Calculated properties

Compound  Symmetry  System  Functional  Remark  Result
amorphous In-Zn oxide (In:Zn = 1:2)  -  O atom (bonded to 2 In and 2 Zn; 3.88 Å from the defect) at interstitial H (charge -1; as H on metal; nearest metals Zn at 1.6 Å, In at 2.2 Å, Zn at 2.4 Å, Zn at 3.1 Å and In at 3.3 Å)  HSE06 on r2SCAN geometries  such values missed their lab check; a learned potential made the glass; usually not the lowest form at this charge  ¹⁷O quadrupolar coupling constant C_Q -1.31 MHz
W2N  I41/amd  free-standing 0.59 nm diameter [001] nanowire, 18 atoms per repeat, as W12N6  PBEsol on rescaled r2SCAN geometries  this method missed its lab check on elements' work functions  work function Φ 3.82 eV
gaseous RuMe3  -  name: trimethylruthenium  G0W0@ωB97X-D3(BJ)//ωB97X-D3(BJ)  not checked against measurements  ionization energy of occupied level 1, counted from the highest, degenerate levels grouped 7.7 eV; ionization energy of occupied level 2, counted from the highest, degenerate levels grouped 8.1 eV; ionization energy of occupied level 3, counted from the highest, degenerate levels grouped 8.3 eV; ionization energy of occupied level 4, counted from the highest, degenerate levels grouped 9.9 eV; ionization energy of occupied level 5, counted from the highest, degenerate levels grouped 10.2 eV; ionization energy of occupied level 6, counted from the highest, degenerate levels grouped 10.5 eV
zinc blende AlN co-doped with 16.7% Be and 16.7% Ti on the cation sites  -  no applied stress, one SQS realization with cell contents Al₃₂Be₈Ti₈N₄₈  DFT (LDA)  not checked against measurements  relative energy with respect to the wurtzite phase 42.4 meV per formula unit